Calculated properties

- GaAs [I4mm], at a pressure of 1.5 GPa: GFN1-xTB (tight binding) VRH shear modulus G 25.74 GPa, Young's modulus (Voigt–Reuss–Hill average) 67.64 GPa [observed: GaAs (F-43m) at ambient pressure: Young's modulus 117 GPa; GaAs (phase not stated) at ambient pressure: shear modulus 46.6 GPa (isotropic average)]